{"formula": "Ag7SeS3 (31-1) surface", "sg": "No. 8", "xc": "r2SCAN meta-GGA", "surface formation energy [J m-2]": 0.30}
{"formula": "Ti3Ru (013) surface", "sg": "No. 71", "xc": "r2SCAN meta-GGA", "electron work function [eV]": 3.56}
{"formula": "Mo2Ge2C", "sg": "P63/mmc", "xc": "r2SCAN meta-GGA", "formation enthalpy [eV atom⁻¹]": -0.01}
{"formula": "LiInSnO4", "sg": "No. 74", "xc": "HSE06 hybrid DFT", "calculated smallest valence-to-conduction band separation at the same k-point [eV]": 3.93, "calculated band gap with SOC [eV]": 3.92}
{"formula": "Ca12Ti11Ge(BO3)24", "sg": "P-1", "xc": "r2SCAN meta-GGA", "calculated density [g/cm^3]": 3.32, "energy above the convex hull of competing phases [meV per atom]": 4, "atomization energy per atom [eV atom⁻¹]": 6.60}
{"formula": "Bi5S8 (100) surface", "sg": "No. 216", "xc": "RPBE", "remark": "relaxed again to a volume 9% larger than its try's", "RPBE-calculated hydrogen adsorption energy ΔE_H* [eV]": -0.82}
{"formula": "Ca2CrO4", "sg": "No. 33", "xc": "r2SCAN+U", "bulk modulus K [GPa]": 97}
{"formula": "lithium orthothiophosphate", "sg": "No. 31", "measured": "Li3PS4 (amorphous): Young's modulus = 17 GPa (75Li2S-25P2S5 glass, approximate, compression stress-strain curve)", "xc": "r2SCAN meta-GGA", "G [GPa]": 15, "modulus of elasticity in tension [GPa]": 38}
{"formula": "HfTiN2", "sg": "No. 123", "xc": "r2SCAN meta-GGA", "elongation of the equilibrium crystal shape": 1.05, "flatness of the Wulff polyhedron": 1, "fractional area of the dominant set of symmetry-equivalent faces on the Wulff polyhedron [%]": 67, "weighted surface energy of the Wulff shape [J m-2]": 1.58, "5 nm particle formation energy [eV atom⁻¹]": -1.728, "sphericity of the Wulff shape": 0.81}
{"formula": "TiSn7O16", "sg": "Immm", "xc": "r2SCAN meta-GGA", "formation enthalpy [eV atom⁻¹]": -2.04}
{"formula": "magnesium selenite", "sg": "No. 62", "xc": "HSE06 hybrid DFT", "calculated E_gap [eV]": 5.60}
{"formula": "RbCaAs", "sg": "No. 129", "xc": "r2SCAN+rVV10", "formation enthalpy [eV atom⁻¹]": -1.04}